Calculated properties

Task: estimate the r2SCAN+rVV10 result for the band of the rock of CH3 bonded to Si (the highest in wavenumber of 3 such; 3 modes per cell) at the reacting site before the step O-SiMe3* + MoO2Cl2 → O-MoO2Cl* + SiMe3Cl (earlier: SiMe3(NMe2) binds at O-H and loses NMe2 as HNMe2) on (101)-oriented alpha-cristobalite SiO₂ with 4.9 Q3 Si-OH surface sites per nm² (simulation cell of 1.6 nm²) (remark: such values missed their lab check in r2SCAN+rVV10).
Answer: harmonic wavenumber (intensity-weighted mean) 856 cm-1 and harmonic wavenumber with D in place of H 753 cm-1